amorphous InGaZnO4 generated with a cooling rate of 270 K/ps, O atom (bonded to 1 In, 1 Ga and 2 Zn; 4.00 Å from the defect) at interstitial H (charge -1; as a hydroxyl; nearest metals Zn at 2.5 Å, Ga at 2.6 Å, Zn at 2.6 Å, Ga at 2.8 Å and In at 2.8 Å) by HSE06 on r²SCAN geometries (remark: such values missed their lab check; a learned potential made the glass; it may ionize in a larger cell; metals trap two of the electrons, and in HSE06 such forms are almost never as stable as charge +1) => quadrupole coupling C_Q of ¹⁷O 2.72 MHz
bare W(100) slab, one impact of a neutral 15 eV He atom, perpendicular impact on a slab at 0 K, lateral offsets of 0.53 Å from an uppermost W and 1.73 Å from W lying 1.5 Å below the top, depth positive below the highest host atom by r²SCAN molecular dynamics (remark: one trajectory, not a mean) => kinetic energy of the projectile (at 0.5 fs) 14.97 eV, kinetic energy of the projectile (at 2.9 fs) 14.91 eV, kinetic energy of the projectile (at 5.3 fs) 14.76 eV, kinetic energy of the projectile (at 7.8 fs) 13.63 eV, kinetic energy of the projectile (at 10.5 fs) 2.90 eV, kinetic energy of the projectile (at 11.5 fs) 4.24 eV
Y3Cu4Ge4 (Immm), r2SCAN structure, axes a < b < c by r²SCAN+SOC => ballistic conductance per area (across the (001) plane) 0.184 ×10¹⁵ S/m², ballistic conductance per area (across the (100) plane) 0.292 ×10¹⁵ S/m², ballistic conductance per area (across the (010) plane) 0.218 ×10¹⁵ S/m², ballistic conductance per area (across the (110) plane) 0.289 ×10¹⁵ S/m², ballistic conductance per area (across the (101) plane) 0.289 ×10¹⁵ S/m², ballistic conductance per area (across the (011) plane) 0.223 ×10¹⁵ S/m²
β-trisilicon tetranitride (No. 176), B-P pair (B_{Si}–P_{Si}), charge -1, spin 1/2, about C1 symmetry, nucleus: Si with 4 N at 1.75 to 1.79 Å, 2.52 Å from the atom with the most spin by DD-PBE0 on HSE06 geometries (remark: this charge is never the stable one; the isotropic part lacks core polarization) => isotropic ²⁹Si hyperfine coupling a -2.63 MHz, axial ²⁹Si hyperfine coupling b (A∥ = a + 2b) -10.6 MHz
elementary step CH3O* + * → HCHO* + H* on tetragonal MoSi2(112) with Si termination by harmonic transition-state theory on RPBE//rev-vdW-DF2 => log10 of the forward rate constant in s⁻¹ (200 °C) -5.7, log10 of the forward rate constant in s⁻¹ (300 °C) -2.5, log10 of the forward rate constant in s⁻¹ (400 °C) -0.3, log10 of the backward rate constant in s⁻¹ (300 °C, per site at unit coverages) 2.1
B1 magnesium monoxide, F-vacancy pair (F_{O}–V_{Mg}), lowest-energy structure taken separately for each charge by DFT-HSE06 (remark: not checked against measurements) => relaxation volume (charge -1, Fermi level at the valence band top) 2.7 Å³, relaxation volume (charge -1, Fermi level at the conduction band bottom) -7.6 Å³, slope of the formation energy with tensile biaxial strain in the (001) plane (charge -1, Fermi level at the valence band top, minimum over orientations) -63 meV/%, slope of the formation energy with tensile biaxial strain in the (001) plane (charge -1, Fermi level at the valence band top, maximum over orientations) -26 meV/%, slope of the formation energy with tensile strain under uniaxial stress along [110] (charge -1, Fermi level at the valence band top, minimum over orientations) -30 meV/%, slope of the formation energy with tensile strain under uniaxial stress along [110] (charge -1, Fermi level at the valence band top, maximum over orientations) -12 meV/%
gaseous RuCp(SiH3)(CO), name: carbonyl(cyclopentadienyl)(silyl)ruthenium by ωB97M-V//ωB97X-D3(BJ) (remark: not checked against measurements) => vertical ionization energy 7.89 eV, adiabatic ionization energy 7.19 eV, vertical electron affinity 0.43 eV, adiabatic electron affinity (the anion is rearranged) 1.29 eV, anion vertical detachment energy (the anion is rearranged) 2.22 eV
N dangling bond bonded to three Ga in the Al2O3/Al0.25Ga0.75N(0001) interfacial region, 1.0 Å into the Al0.25Ga0.75N from interface 2, the N face, (000-1), of Al0.25Ga0.75N against Al2O3, total charge 0, reaction: N• + H2 → N-H + H by RPBE (remark: one path at one site in one model; a doubtful saddle; no saddle lies above both ends; the start was held apart, and is no minimum; not checked against measurements) => forward barrier 0.00 eV